DFT results

Task: estimate the r2SCAN-D4//ωB97X-D3(BJ) result for the gas-phase ion-pair formation e⁻ + Ti(tBu)(OMe)3 → Ti(OMe)3⁻ + tBu⁺ + e⁻ (remark: not checked against measurements).
Answer: thermochemical threshold energy at 0 K 8.86 eV

Q: What does PBEsol on HSE06 geometries give for a complex of a substitutional As impurity at the Si site and a substitutional B impurity at the C site (As_Si–B_C) in 4H-SiC (4H polytype, charge +1, spin 1/2, on the quasi-cubic site of C and the quasi-cubic site of Si, about C1 symmetry, nucleus: Si with 3 C at 1.87 to 1.91 Å and 1 B at 1.98 Å, 1.98 Å from the atom with the most spin) (remark: probably depends on the cell's size; the isotropic part lacks core polarization)?
A: The isotropic ²⁹Si hyperfine coupling a is -2.68 MHz and the axial ²⁹Si hyperfine coupling b (A∥ = a + 2b) is -7.67 MHz.

Task: estimate the RPBE on r2SCAN geometries result for Ca diffusing by the vacancy mechanism in tetragonal Nb4N3 in I4/mmm (on Nb's site, paired with a vacancy of Nb) (remark: the same calculation in r2SCAN missed its lab check).
Answer: activation energy of diffusion at a fixed vacancy concentration 3.24 eV

Task: estimate the harmonic transition-state theory on RPBE//rev-vdW-DF2 result for the reaction Ni(EtCp)2* → Ni(cyclo[C(CHCH3)CHCHCHCH])(EtCp)* + H* on Ni/Si-terminated NiSi(111) precovered with 2.6 N(CH3)2 per nm² (1.54 nm² cell) (remark: any barrier to entering the layer is left out; may be too fast, as any rise to the separated fragments isn't counted).
Answer: log10 of the reaction probability per collision from the gas (300 °C, if the layer doesn't block it) -21.8

Task: estimate the DFT (r2SCAN) result for N on B's site next to a vacancy of B in h-BN in P63/mmc (at the measured lattice, charge 0, Cs symmetry, local vibrational mode: the only one, mainly a stretch of N-N) (remark: may lie within the host's longitudinal optical band).
Answer: harmonic wavenumber 1578 cm-1, harmonic wavenumber (¹⁵N in place of ¹⁴N at the defect's N) 1557 cm-1 and harmonic wavenumber (¹⁵N in place of ¹⁴N at an N 1.24 Å from the defect's N) 1563 cm-1

Task: estimate the PBE0-D3(BJ) on r2SCAN+rVV10 geometries result for the reaction In-O + NH3 → In-NH2 + H-O of one molecule with one In-O bond in amorphous In2O3 (at one 2.1 Å bond picked for a low transition state, with the attacked In bonded to 5 O, and the leaving O to 4 In at angles of 109°, 122° and 123° to the bond) (remark: barely checked against measurements; a learned potential made the glass; other bonds change too; probably about 0.2 eV too low, to judge by coupled cluster on molecules; the search is unsure in glasses with a metal; leaves out any barrier to the bond's final parting; includes a lasting rearrangement of the glass).
Answer: transition-state energy (relative to the free gas and the empty glass) 0.61 eV

Q: What does r2SCAN ΔSCF give for a Zn atom (neighbours O at 1.88, 1.91 and 2.01 Å; H at 1.93 Å; nearest metal In at 3.14 Å; 1.93 Å from the defect) at an O vacancy holding one H (charge +1; as H on metal; the missing O was bonded to 3 In and 1 Zn; nearest metals Zn at 2.0 Å, In at 2.1 Å, In at 2.2 Å, In at 2.8 Å and In at 3.5 Å) in amorphous In-Zn oxide (In:Zn = 2:1) (remark: not checked against measurements; a learned potential made the glass; without the cell's charged background, about 0.2 eV higher per unit of positive charge)?
A: The core-level Zn 2p binding-energy shift (relative to its element's mean in the defect-free film) is 0.34 eV.

Q: What does r2SCAN on HSE06 geometries give for a substitutional Bi impurity at the Ga site (Bi_Ga) in β-Ga2O3 in C2/m (charge +1, spin 1/2, on the Ga site with 6 O at a mean 2.00 Å, about Cs symmetry, nucleus: O with 2 Ga at 1.86 to 1.97 Å and 1 Bi at 2.14 Å, 2.14 Å from the atom with the most spin, mean of 2 alike)?
A: The quadrupole coupling eQVzz/h of ¹⁷O is 5.27 MHz and the net spin on the atom (in its Voronoi cell) is 0.150 electrons.

Q: What does DFT (PBEsol) give for the clean m-WO3(001) surface with an adsorbed Co_6 cluster (unreacted with the surface) (remark: the same calculation in r2SCAN+rVV10 missed its lab check; may include a change of the surface itself; an atom lies within the surface; the flat form isn't level)?
A: The energy of the heaped or upright form less the flat-lying form is -0.70 eV.

Task: estimate the DFT (r2SCAN) result for an O atom (bonded to 3 In and 1 Zn; 3.06 Å from the defect) at an O vacancy holding one H (charge +1; as H on metal; the missing O was bonded to 2 In and 2 Zn; nearest metals Zn at 1.9 Å, In at 2.1 Å, Zn at 2.6 Å, In at 3.0 Å and In at 3.6 Å) in amorphous In-Zn mixed oxide with a molar In-to-Zn ratio of 1:1 (remark: such values missed their lab check; a learned potential made the glass).
Answer: quadrupole coupling C_Q of ¹⁷O -1.81 MHz and field-gradient asymmetry η 0.48

Q: What does RPBE on r2SCAN+rVV10 geometries give for a shorted capacitor of tetragonal (P4mm) PbZr0.5Ti0.5O3 (001) between Rh-ended RhAl(001) electrodes (16 cation planes thick, ending in (Zr,Ti)O2 below and PbO above, ordered alloy, CsCl-type RhAl strained to fit the film, abrupt single-domain model, at the top electrode) (remark: the same calculation in r2SCAN+rVV10 missed its lab check; the electrode is strained by up to 5.2%; a band edge is near the Fermi level in r2SCAN+rVV10, so carriers may spill into the film; includes any change in the interface's bonding)?
A: The change in the electron barrier on polarization switching (pointing away from the electrode minus toward it) is 0.56 eV.

Task: estimate the RPBE ΔSCF on r2SCAN+rVV10 geometries result for a C atom (bonded to H, C and 2 Co, and to 3 Mo of the surface) of intact adsorbed dicobalt hexacarbonyl tert-butylacetylene on Mo(110) (clean surface) (coverage 0.65 per nm²) (remark: its lab check passed, but had no case like this; partly dissociated, with a bond stretched by over 18%).
Answer: core-level C 1s binding energy (from the Fermi level, calibrated to one measured line) 284.37 eV

Task: estimate the r2SCAN + T-matrix and Boltzmann transport result for Ni in an interstitial position (Ni_i) in zincblende AlP in F-43m (neutral, 1e20 defects/cm³, 300 K, relaxation-time approximation) (remark: this method missed its lab check; rough, as an atom is too loosely held to be harmonic).
Answer: phonon frequency (below which 50% of the heat is carried) 3.2 THz and phonon mean free path (below which 50% of the heat is carried) 130 nm

Task: estimate the harmonic transition-state theory on r2SCAN+rVV10//rev-vdW-DF2 result for the reaction Al(CH3)2Cl* → Al(CH3)2* + Cl* on Al-terminated γ-TiAl(110) precovered with 4.4 N(CH3)2 per nm² (1.37 nm² cell) (remark: the same calculation in rev-vdW-DF2 missed its lab check on clean surfaces' barriers; the saddle has no imaginary mode on a rigid slab; the layer rearranges into a higher form than its reference, and a lower one may exist; the slab's lower magnetic state isn't used; may be too fast, as any rise to the separated fragments isn't counted).
Answer: log10 of the forward rate constant in s⁻¹ (200 °C) 1.4, log10 of the forward rate constant in s⁻¹ (300 °C) 2.8, log10 of the forward rate constant in s⁻¹ (400 °C) 3.8 and log10 of the reaction probability per collision from the gas (300 °C, if the layer doesn't block it) -9.5

Q: What does r2SCAN-D4//ωB97X-D3(BJ) give for the gas-phase protolysis Cu(hfac)(cod) + HI → Cu(cod)I + Hhfac (Hhfac: hexafluoroacetylacetone (enol), cod: 1,5-cyclooctadiene, hfac: hexafluoroacetylacetonate) (remark: the same calculation in ωB97M-V missed its lab check on activation energies)?
A: The activation enthalpy at 298 K (from separated reactants, singlet path) is 14.7 kJ/mol.

Q: What does B3LYP-D4/C-PCM give for the transition state in the aqueous cleavage of the Al-N bond of AlCl2(H2O)-NH2 (a cluster model of AlN) by water (3 further explicit waters, in pure water, hydrolysis; at this point: Al-N breaks)?
A: The Al-N distance (bond to the leaving group) is 2.951 Å and the magnitude of the imaginary frequency is 166 cm-1.